BaCuSiTe3 in Pc, no. 7, temperature: 300; Boltzmann equation in the hybrid HSE06; orientationally averaged κph at T = 300 K from the BTE with HSE06 force constants: 0.29 W/m-K; lattice thermal conductivity along the least conductive direction at 300 K (BTE, HSE06): 0.27 W/m-K; ratio of largest to smallest principal lattice thermal conductivity at 300 K from the phonon Boltzmann equation at the HSE06 level: 1.16; HSE06 mean relative line width of the phonon modes at 300 K from the Peierls-Boltzmann equation: 7.10 %; wave-like tunneling fraction of κL at 300 K from the Boltzmann transport equation with HSE06: 48.00 %
CaFeO3 in Pnma; r2SCAN (remark: the magnetic order is undecided); abs((N_↑ − N_↓)/(N_↑ + N_↓)) at EF: 2 %
PbGeO3 in R-3; an optimally tuned hybrid (PBE-based); SR exact-exchange weight from optimal tuning: 24.5 %; Wannier function spread (tuning orbital): 0.99 Å²
V2Si2O7 in P-1, no. 2; r2SCAN; ΔHf: -2.80 eV/atom
Zr2InC MAX phase; G0W0 from r²SCAN; G0W0 electron lifetime at 2 eV: 9.7 fs; inelastic mean free path of electrons at 2 eV from one-shot GW: 5.2 nm; inelastic mean free path of electrons at 5 eV from one-shot GW: 0.8 nm; quasihole lifetime at 2 eV from one-shot GW: 6.5 fs; G0W0 hole inelastic mean free path at 2 eV: 2.6 nm
Y7Ni2Te2 in Imm2, no. 44; r2SCAN (remark: the magnetic order is undecided); maximum local moment m_max: 0.06 μB; magnetization: 0.04 T; abs((N_↑ − N_↓)/(N_↑ + N_↓)) at EF: 18 %; ferromagnetic stabilization energy relative to the lowest competing magnetic order: 3 meV per magnetic atom
MgGa2SnN4 in Pc, no. 7, temperature: 300, grain: 20; Boltzmann equation in the hybrid HSE06; orientationally averaged κph at T = 300 K from the BTE with HSE06 force constants: 62.10 W/m-K; lattice thermal conductivity along the least conductive direction at 300 K (BTE, HSE06): 58.29 W/m-K; ratio of largest to smallest principal lattice thermal conductivity at 300 K from the phonon Boltzmann equation at the HSE06 level: 1.12; HSE06 mean relative line width of the phonon modes at 300 K from the Peierls-Boltzmann equation: 0.39 %; wave-like tunneling fraction of κL at 300 K from the Boltzmann transport equation with HSE06: 0.20 %; average lattice thermal conductivity at 300 K for a grain size of 20 nm (HSE06): 6.51 W/m-K
LaRuGe in P4/nmm, no. 129; r2SCAN; volume: 22.2 Å³ per atom